Computed values

| crystal | space group | theory | result | measured |
|---|---|---|---|---|
| Cs4Fe2S5 | P-1 | r²SCAN+rVV10 shifted to the HSE06 gap | refractive index at 589 nm (at 39° from b) 2.12; refractive index at 589 nm (at 33° from a) 2.17; refractive index at 589 nm (at 40° from c) 2.38 | - |
| SnS | Fddd | r²SCAN+rVV10 shifted to the HSE06 gap | refractive index at 589 nm (along a) 4.15; refractive index at 589 nm (along b) 4.08; refractive index at 589 nm (along c) 5.22 | SnS (orthorhombic): refractive index 3.6 (single crystal, infrared, extrapolated to zero wavelength, excluding lattice and free-carrier parts, infrared reflection) |
| LaNb₃O₉ | C2 | r²SCAN shifted to the HSE06 gap | refractive index at 589 nm (along b) 2.25; refractive index at 589 nm (at 56° from c) 2.28; refractive index at 589 nm (at 21° from a) 2.29 | - |
| Na₅InCl₈ | Cmmm | r²SCAN+rVV10 shifted to the HSE06 gap | refractive index at 589 nm (along a) 1.65; refractive index at 589 nm (along b) 1.65; refractive index at 589 nm (along c) 1.66 | - |
| Sr₃BiP | Pnma | r²SCAN+rVV10 shifted to the HSE06 gap | refractive index at 589 nm (along a) 3.85; refractive index at 589 nm (along b) 3.70; refractive index at 589 nm (along c) 3.68 | - |
| RaZr(PO4)2 | C2/m | r²SCAN shifted to the HSE06 gap | refractive index at 589 nm (along b) 1.67; refractive index at 589 nm (at 38° from a) 1.68; refractive index at 589 nm (at 41° from c) 1.71 | - |
| K5SbO4Br2 | Amm2 | r²SCAN+rVV10 shifted to the HSE06 gap | refractive index at 589 nm (along a) 1.68; refractive index at 589 nm (along b) 1.68; refractive index at 589 nm (along c) 1.69 | - |
| MnOF | Imma | r²SCAN+U shifted to the HSE06 gap | refractive index at 589 nm (along a) 2.21; refractive index at 589 nm (along b) 1.59; refractive index at 589 nm (along c) 1.97 | - |
| Ba₂AgCuTe₂F₂ | P4̄m2 | r²SCAN shifted to the HSE06 gap | refractive index at 589 nm (across c) 2.69; refractive index at 589 nm (along c) 2.50 | - |
| Rb3(AsF6)Cl2 | C2/m | r²SCAN shifted to the HSE06 gap | refractive index at 589 nm (along b) 1.44; refractive index at 589 nm (along a) 1.45; refractive index at 589 nm (along c) 1.46 | - |
| C2H5AgN2O5 | P21/c | r²SCAN+rVV10 shifted to the HSE06 gap | refractive index at 589 nm (along b) 1.70; refractive index at 589 nm (nearly perpendicular to the ab plane) 1.72; refractive index at 589 nm (at 9° from a) 1.85 | - |
| YBi₂O₄I | P4/mmm | r²SCAN shifted to the HSE06 gap + spin-orbit coupling | refractive index at 589 nm (across c) 2.83; refractive index at 589 nm (along c) 2.58 | - |
| Ag₂In₂GeO₆ | C2/m | r²SCAN shifted to the HSE06 gap | refractive index at 589 nm (at 17° from c) 2.01; refractive index at 589 nm (at 10° from a) 2.04; refractive index at 589 nm (along b) 2.06 | - |
| NaBiF₄ | P4/mmm | r²SCAN shifted to the HSE06 gap | refractive index at 589 nm (across c) 1.68; refractive index at 589 nm (along c) 1.66 | - |
| BaBi₇Ti₆O₂₄ | P1 | r²SCAN shifted to the HSE06 gap | refractive index at 589 nm (at 20° from b) 2.51; refractive index at 589 nm (at 39° from c) 2.56; refractive index at 589 nm (at 32° from a) 2.66 | - |
| La2MgMoO6 | P21/c | r²SCAN+U shifted to the HSE06 gap | refractive index at 589 nm (at 11° from a) 2.19; refractive index at 589 nm (along b) 2.28; refractive index at 589 nm (at 24° from c) 2.29 | - |
| C₁₀H₁₀B₂N₄ | P2₁/m | r²SCAN+rVV10 shifted to the HSE06 gap | refractive index at 589 nm (nearly perpendicular to the bc plane) 1.65; refractive index at 589 nm (at 7° from c) 1.77; refractive index at 589 nm (along b) 2.05 | - |
| Cd₂OS | Pnma | r²SCAN shifted to the HSE06 gap | refractive index at 589 nm (along a) 2.56; refractive index at 589 nm (along b) 2.50; refractive index at 589 nm (along c) 2.72 | - |
| Mg₂CoWO₆ | R3 | r²SCAN+U shifted to the HSE06 gap | refractive index at 589 nm (across c) 2.20; refractive index at 589 nm (along c) 2.17 | - |
| LiScAs₂O₇ | C2 | r²SCAN shifted to the HSE06 gap | refractive index at 589 nm (at 13° from a) 1.75; refractive index at 589 nm (at 27° from c) 1.78; refractive index at 589 nm (along b) 1.79 | - |
| K₂LaNpTe₄ | P2/m | r²SCAN+rVV10 shifted to the HSE06 gap | refractive index at 589 nm (nearly perpendicular to the ab plane) 2.49; refractive index at 589 nm (along b) 3.02; refractive index at 589 nm (at 7° from a) 3.16 | - |
| Rb₂SnBr₃Cl | Immm | r²SCAN+rVV10 shifted to the HSE06 gap | refractive index at 589 nm (along a) 2.19; refractive index at 589 nm (along b) 2.24; refractive index at 589 nm (along c) 1.98 | - |
| RaGd₂CoO₅ | Immm | r²SCAN+U shifted to the HSE06 gap | refractive index at 589 nm (along a) 2.14; refractive index at 589 nm (along b) 2.11; refractive index at 589 nm (along c) 2.14 | - |
| NiPdV₂O₈ | P3̄m1 | r²SCAN+U shifted to the HSE06 gap | refractive index at 589 nm (across c) 2.64; refractive index at 589 nm (along c) 2.57 | - |
| Tl3PrPm2Te6 | C2/m | r²SCAN+rVV10 shifted to the HSE06 gap | refractive index at 589 nm (along b) 3.53; refractive index at 589 nm (along a) 3.53; refractive index at 589 nm (perpendicular to the ab plane) 3.54 | - |
| TlInGa₂Cl₈ | P3̄ | r²SCAN+rVV10 shifted to the HSE06 gap | refractive index at 589 nm (across c) 1.85; refractive index at 589 nm (along c) 1.89 | - |
| LiCaPaF₈ | I4̄ | r²SCAN shifted to the HSE06 gap | refractive index at 589 nm (across c) 1.54; refractive index at 589 nm (along c) 1.57 | - |
| NH₄La(C₂O₄)(SO₄)·H₂O | P2₁/c | r²SCAN+rVV10 shifted to the HSE06 gap | refractive index at 589 nm (along b) 1.64; refractive index at 589 nm (at 7° from a) 1.64; refractive index at 589 nm (nearly perpendicular to the ab plane) 1.67 | - |
| LiY₃Si₂O₈F₂ | C2/c | r²SCAN shifted to the HSE06 gap | refractive index at 589 nm (along b) 1.73; refractive index at 589 nm (at 63° from a) 1.73; refractive index at 589 nm (at 21° from c) 1.75 | - |
| GdCl4 | C2/m | r²SCAN+rVV10 shifted to the HSE06 gap | refractive index at 589 nm (along b) 1.69; refractive index at 589 nm (at 40° from c) 1.70; refractive index at 589 nm (at 30° from a) 1.85 | - |
| KCoIrSe₃ | P2₁/m | r²SCAN shifted to the HSE06 gap | refractive index at 589 nm (at 21° from a) 2.70; refractive index at 589 nm (at 21° from b) 3.33; refractive index at 589 nm (at 47° from c) 3.67 | - |
| K₂AgAuF₆ | I4/mmm | r²SCAN shifted to the HSE06 gap | refractive index at 589 nm (across c) 0.77; refractive index at 589 nm (along c) 1.75 | - |